Calculated properties

When the (11-20) facet of Al2PSb (No. 160) (8.2 Å thick film) is calculated with r²SCAN, the conduction band minimum below the vacuum level is 4.24 eV.